DFT results

When a neutral zinc monovacancy in Mo₃Zn₂N (molybdenum zinc nitride) (space group P4₁32) is calculated with r2SCAN+rVV10, the total magnetic moment change ΔM upon vacancy formation is 0.00 μB.
We ran r2SCAN+rVV10 on a neutral zinc monovacancy in KCuZnTe₂ (potassium copper zinc telluride) (space group I4̄m2) and found that its total magnetic moment change ΔM upon vacancy formation is 0.00 μB.
We ran r2SCAN meta-GGA on a neutral Ag vacancy in Ag2MgGeTe4 (space group I-4) and found that its total magnetic moment change ΔM upon vacancy formation is 0.00 μB.
We ran r2SCAN meta-GGA on a neutral oxygen monovacancy in tetragonal scheelite bismuth vanadium tetraoxide and found that its total magnetic moment change ΔM upon vacancy formation is 2 μB.
When a neutral nitrogen monovacancy in N₂O₃Zr₃ (space group Cmcm) is calculated with r2SCAN meta-GGA, the total magnetic moment change ΔM upon vacancy formation is 0.00 μB.
When a neutral oxygen monovacancy in orthorhombic calcium bismuth tantalate is calculated with r2SCAN meta-GGA, the total magnetic moment change ΔM upon vacancy formation is 0.00 μB.
We ran r2SCAN meta-GGA on a neutral platinum monovacancy in NdPtSi (neodymium platinum silicide) (space group I4₁md) (remark: 4f moments left out) and found that its total magnetic moment change ΔM upon vacancy formation is 0.00 μB.
We ran r2SCAN meta-GGA on a neutral sulfur monovacancy in Ba₂Cu₂Cd₂S₅ (barium copper cadmium sulfide) (space group C2/m) and found that its total magnetic moment change ΔM upon vacancy formation is 0.00 μB.
We ran r2SCAN meta-GGA on a neutral aluminum monovacancy in AlTi₄N₃ (aluminum titanium nitride) (space group P6₃/mmc) and found that its total magnetic moment change ΔM upon vacancy formation is 0.00 μB.
We ran r2SCAN+rVV10 on a neutral cadmium monovacancy in Ag₂CdSe₄Si (space group I4̄2m) and found that its total magnetic moment change ΔM upon vacancy formation is 0.00 μB.
We ran r2SCAN meta-GGA on a neutral O vacancy in Sr2RhHfO6 (space group C2/m) and found that its total magnetic moment change ΔM upon vacancy formation is -2.02 μB.
We ran r2SCAN meta-GGA on a neutral calcium monovacancy in Ca₂CdSb₂ (calcium cadmium antimonide) (space group Pnma) and found that its total magnetic moment change ΔM upon vacancy formation is 0.00 μB.